DFT results

We ran PBEsol on the Ti-Pd compound Ti<sub>5</sub>Pd<sub>3</sub> in P4/mmm and found that its density of states within about 0.2 eV of the Fermi level is 0.793 states/eV per atom, its shear modulus (Hill average) is 60.46 GPa, its Young's modulus (Hill average) is 160.9 GPa, its elastic constant C11 is 239.6 GPa, its elastic constant C12 is 87.35 GPa and its elastic constant C13 is 141.8 GPa. When Ga<sub>2</sub>AlP<sub>2</sub>As in I-4m2 (P = 2 GPa) is calculated with PBEsol, the calculated smallest direct gap is 1.409 eV. We ran SCAN on potassium scandium bismuth telluride (K<sub>2</sub>ScBiTe<sub>4</sub>) in P2/m and found that its formation energy is -1.03 eV per atom. When calcium gold lithium germanide (CaAuLiGe<sub>2</sub>) in I-4m2 is calculated with r2SCAN, the density is 6.699 g/cm³, the mean distance to the nearest neighbour is 2.643 Å, the lattice constant a is 4.203 Å, the lattice constant c is 10.93 Å and the mean distance from the Li site to its 4 nearest neighbours is 2.599 Å. When the Mg-Y-Rh compound MgYRh<sub>4</sub> in F-43m is calculated with HSE12+SOC, the calculated band gap is 0.00 eV. When Rb2Li2SeTe in P4mm is calculated with TPSSh, the calculated band gap is 3.10 eV. We ran PET-OMat-S (machine-learned potential) on scandium bismuth oxide (ScBiO<sub>4</sub>) in C2/c and found that its bulk modulus is 108 GPa. We ran PET-OMAD-S (machine-learned potential) on Zn3Sn2Te5 in C2/m and found that its lowest optical phonon at the zone centre (negative if imaginary) is -60.98 cm⁻¹. When the Y-Ni-Zn compound Y<sub>2</sub>NiZn in P4/mmm is calculated with PBEsol (remark: without LO-TO splitting), the highest zone-center phonon is 178 cm⁻¹. When SnCdSeTe in Pmn2<sub>1</sub> is calculated with r2SCAN+rVV10, the density of states within about 0.2 eV of the Fermi level is 0.169 states/eV per atom, the shear modulus (Hill average) is 23.72 GPa, the Young's modulus (Hill average) is 61.01 GPa and the Poisson's ratio (Hill average) is 0.286. When Ba2CaRuO6 in I4/m is calculated with HSE06 (remark: not the ground state), the volume is 14.4 Å³ per atom. We ran PBEsol on hafnium palladium silicide (Hf<sub>2</sub>PdSi<sub>2</sub>) in Immm (P = 4.5 GPa) and found that its density of states within about 0.2 eV of the Fermi level is 0.523 states/eV per atom. We ran SevenNet-l3i5 (machine-learned potential) on the Ni-In-Sn compound Ni<sub>6</sub>In<sub>5</sub>Sn in R32 and found that its shear modulus (Hill average) is 22.73 GPa, its Young's modulus (Hill average) is 63.59 GPa, its highest zone-centre vibration of the computed cell is 220.7 cm⁻¹, its energy of mixing from NiSn and NiIn in the P63/mmc structure is -4.909 meV/atom and its Poisson's ratio (Hill average) is 0.399. When ScGeTe<sub>3</sub> in P-31m is calculated with rVV10 (remark: doubtful: the gap is so narrow that the bands may be inverted), the electron effective mass is 0.39 electron masses. We ran PBEsol on the Nb-Mo-Zn compound Nb<sub>2</sub>MoZn in P4/mmm (uniaxial strain ∥ [110]: -0.75%) and found that its volume is 16.0 Å³ per atom. When YCuSnS3 in P21/m is calculated with r2SCAN, the formation energy is -1.24 eV per atom. We ran HSE06 on Ba<sub>2</sub>BiSbO<sub>6</sub> in C2/m (uniaxially strained by +3% along [100], zero transverse strain) and found that its calculated band gap is 2.64 eV. We ran LDA on BAlAs2 in Pmm2 (+1.5% biaxial strain in the (001) plane) and found that its energy relative to the unstrained cell is 4.177 meV/atom and its mean in-plane stress, positive in tension is 2.508 GPa. When the Ag-Pd compound Ag<sub>5</sub>Pd in P-62m is calculated with PBEsol (remark: without LO-TO splitting), the highest zone-center phonon is 185 cm⁻¹. We ran PBEsol on the Al-Ni-Cu compound AlNiCu in P4mm and found that its volume is 11.9 Å³ per atom. We ran TM on Y3Cu2PdIn3 in P-62m and found that its density of states within about 0.4 eV of the Fermi level is 0.591 states/eV per atom. When RhNiCu in P3m1 is calculated with r2SCAN, the formation energy is 0.06 eV per atom. We ran r2SCAN on ordered MgS<sub>0.25</sub>Se<sub>0.75</sub> in Pm-3m (uniaxial strain ∥ [001]: -1.5%) and found that its calculated smallest direct gap is 2.548 eV. When brannerite-type CuV<sub>2</sub>O<sub>6</sub> in C2/m is calculated with MVS, the magnetic moment is 0.11 μB per atom. When InBSb<sub>2</sub> in P-4m2 is calculated with HSE06 (remark: without LO-TO splitting), the highest zone-center phonon is 523 cm⁻¹. When platinum germanide (PtGe) in P2<sub>1</sub>3 is calculated with HSE06, the lowest optical phonon at the zone centre (negative if imaginary) is 28.18 cm⁻¹. When lead cadmium zinc selenide (PbCd<sub>3</sub>Zn<sub>2</sub>Se<sub>6</sub>) in Cm is calculated with r2SCAN+SOC (remark: doubtful), the hole mass (harmonic mean over directions) is 1.380 m_e. We ran r2SCAN on Zn<sub>4</sub>SSe<sub>2</sub>Te in I-42m (uniaxial strain ∥ [001]: -2%) and found that its energy relative to the unstrained cell is 1.436 meV/atom and its uniaxial stress, positive in tension is -0.967 GPa. We ran MACE-MPA-0 (machine-learned potential) on KInSTe in Cc and found that its shear modulus (Hill average) is 7.93 GPa, its Young's modulus (Hill average) is 20.96 GPa, its Poisson's ratio (Hill average) is 0.322, its longitudinal speed of sound in a polycrystal is 2.887 km/s, its transverse speed of sound in a polycrystal is 1.480 km/s and its elastic Debye temperature is 149.5 K. We ran PBEsol on the Hf-Mn-Fe-Ru compound Hf<sub>2</sub>MnFeRu<sub>4</sub> in I4/mmm and found that its transverse speed of sound in a polycrystal is 2.917 km/s and its elastic Debye temperature is 395.8 K. When the Cs-Ba-Sr-Bi compound Cs<sub>2</sub>BaSrBi<sub>2</sub> in P-4m2 is calculated with PET-OMAD-S (machine-learned potential), the volume is 50.8 Å³ per atom. We ran PBEsol on GaAl<sub>3</sub>As<sub>3</sub>Sb in Amm2 and found that its formation energy is -0.29 eV per atom.